Simulation summary

When V(110) on an Y2O3(110) substrate is calculated with r2SCAN+rVV10 with HSE06 band edges, the Φ_Bn is 1.41 eV.
When P41212 Ti5Si4(001) on F-43m BAs(100) is calculated with r2SCAN+rVV10 with HSE06 band edges (remark: this method failed a lab check: a barrier's change between two metals on one substrate), the Φ_Bn is 1.28 eV and the Φ_Bp is 0.47 eV.
When Ta(110) on a Nb2O5(100) substrate is calculated with r2SCAN+rVV10 with HSE06 band edges, the Φ_Bn is 0.14 eV.
We ran r2SCAN+rVV10 with HSE06 band edges on CuPd(110) on a Nb2O5(111) substrate and found that its Φ_Bn is 0.72 eV.
When Ni(001) on an YF3(010) substrate is calculated with r2SCAN+rVV10, the interface spacing is 2.02 Å.
We ran r2SCAN+rVV10 with dielectric-dependent hybrid r2SCAN band edges on the GaSb(100)/ZnSnSb2(100) interface, coincidence cell 3 (remark: not checked against measurements) and found that its band offset VBM(film) − VBM(substrate) is -0.12 eV and its band offset CBM(film) − CBM(substrate) is 0.14 eV.
When a film of tetragonal ZrO2(001) on ZrN(100) is calculated with r2SCAN+rVV10 (remark: carriers leaked into the film; an idealized interface; this method failed its lab check), the high-frequency (clamped-ion) inverse interface capacitance is -2.1 m²/F and the interface contribution to EOT (frozen ions) is -0.7 Å.
We ran HSE06 + spin-orbit coupling on the CdS0.5625Se0.4375/Zn0.1875Mg0.8125S0.625Te0.375 heterojunction, pseudomorphic on InP(001) and found that its band offset CBM(second layer) − CBM(first layer) is 1.393 eV, its band offset VBM(first layer) − VBM(second layer) is -0.411 eV, its theoretical band gap E_g of the first layer is 1.697 eV and its theoretical band gap E_g of the second layer is 2.679 eV.
When Ge in place of Si at the interface of PtSi(001) on Si(001) (0.84×10¹⁴ per cm²) is calculated with r2SCAN (remark: the Fermi level reaches a band edge; an idealized interface; this method failed its lab check), the dopant-induced shift of the electron Schottky barrier is -0.01 eV.
We ran r2SCAN on Al_Si at the WSi2(110)/Si(001) interface (1.12×10¹⁴ cm⁻²) (remark: an idealized interface; this method failed its lab check) and found that its n-type Schottky barrier Φ_Bn is 0.55 eV and its p-type Schottky barrier height is 0.23 eV.
We ran r2SCAN+rVV10 on In(101) on a corundum-type In2O3(0001) substrate (remark: this method failed a lab check: a work of adhesion's change between two substrates) and found that its separation work is 1.44 J m⁻², its adhesion work (no more than twice the surface energy of the metal) is 1.03 J m⁻² and its equilibrium wetting angle θ_eq is 0 °.
We ran r2SCAN+rVV10 on Pt(111) on Y2SiO5(−111) (X2 oxyorthosilicate structure) and found that its interface spacing is 2.10 Å.